Computed values

Experimentally, unstrained SiC (4H, P63mc) has an electron mass of 0.4 m_e (per valley with 3 valleys, used for Richardson constant on (0001)). According to GGA-PBE, 4H-SiC [P63mc] (+1% biaxial strain in the (0001) plane) (remark: doubtful: the result may have an error that comes from the set-up or the analysis) has an average electron effective mass of 0.35 m_0.
At the GGA-PBE level, InAlO3 [R32, #155] (under biaxial strain of -1.5% in the (11-20) plane) shows an average electron effective mass of 0.26 m_0.
According to LDA, RbAlSiO4 [P6_3, #173] has an average electron effective mass of 0.46 m_0.
At the GGA-PBEsol level, Mg3ZrHf2O9 [P4/mmm, #123] shows an average electron effective mass of 0.23 m_0.
According to r²SCAN, MgZnO2 [Pmc2_1, #26] has an average electron effective mass of 0.30 m_0.
According to GGA-PBEsol, Ce3ZrO8 [C2/c] (remark: doubtful) has an average electron effective mass of 7.30 m_0.
According to mBJ, ScInAlN3 [P3m1, #156] has an average electron effective mass of 0.69 m_0.
At the rev-vdW-DF2 level, CdPbO2 [P4mm] (remark: doubtful) shows an average electron effective mass of 0.70 m_0.
At the r²SCAN level, MgLaScO4 [I4mm] shows an average electron effective mass of 0.65 m_0.
At the GGA-PBEsol level, CsAu3O2 [P-3m1, #164] (in the CsAg3O2 lattice) shows an average electron effective mass of 0.79 m_0.
According to GGA-PBEsol, AlBN2 [Pmc2_1, #26] (+1% uniaxial deformation along [100]) has an average electron effective mass of 0.68 m_0.
At the GGA-PBE level, RbCuTiN2 [P-4m2] shows an average electron effective mass of 0.42 m_0.
At the GLLB-SC level, Pb4Zn2SeTe5 [Pm, #6] (under biaxial strain of -2.4% in the (010) plane) (remark: doubtful) shows an average electron effective mass of 0.29 m_0.
At the GFN1-xTB (tight binding) level, AlB3N3P [Cm, #8] (under biaxial strain of +1% in the (001) plane) shows an average electron effective mass of 1.13 m_0.
At the LDA level, Sr2H3I [P-3m1, #164] (+2% uniaxial deformation along [1-100]) (remark: doubtful) shows an average electron effective mass of 0.52 m_0.
According to GLLB-SC, a two-dimensional structure of SnPtS2Se2 (+1% in-plane uniaxial strain perpendicular to the shortest lattice vector) has an average electron effective mass of 0.50 m_0.
At the GGA-PBEsol level, K2NiF4-type Sr2SnO4 [I4/mmm, #139] (under biaxial strain of -2% in the (001) plane) shows an average electron effective mass of 0.35 m_0.
At the LDA level, WSO6 [P4mm] shows an average electron effective mass of 1.78 m_0.
At the GGA-PBEsol level, CdZn2SeTe2 [Cm, #8] shows an average electron effective mass of 0.07 m_0.
According to LDA, SnGe2O6 [C2, #5] (+2% biaxial (010) strain at constant perpendicular cell length) (remark: doubtful: it relaxed to a cell whose proportions differ from the given one's by over 8%) has an average electron effective mass of 0.36 m_0.
At the PBE+D3(BJ) level, CuBiSCl2 [Cmcm, #63] (uniaxial strain ∥ [100]: +2%, transverse dimensions constant) shows an average electron effective mass of 0.41 m_0.
According to r²SCAN+rVV10, HfPtS4 [P2/m, #10] has an average electron effective mass of 0.44 m_0.
At the GGA-PBEsol level, Zn5SSe3Te [Imm2, #44] (under biaxial strain of +1.5% in the (001) plane) shows an average electron effective mass of 0.10 m_0.
At the GGA-PBE level, Sr2CaZr2O7 [I4mm, #107] shows an average electron effective mass of 0.54 m_0.